We ran HSE03 on orthorhombic TiMoAl2(010) surface (Imm2) (thickness t = 10.5 Å) and found that its N(E) within ~0.2 eV of EF is 0.527 states/eV per atom.